Calculated properties

At the r2SCAN molecular dynamics level, one impact of a neutral 15 eV Ar atom on Si(100)-(2×1), with one Br on each dimer atom (incident along the normal, on a line that passes 0.93 Å from Br 2.1 Å above the top and 0.70 Å from Si at the top, slab at 0 K, depths below the host's highest atom, negative above it) (remark: one trajectory, not a mean) shows an instantaneous slab kinetic energy (t = 180.4 fs) of 3.91 eV and an instantaneous slab kinetic energy (t = 516.4 fs) of 2.47 eV.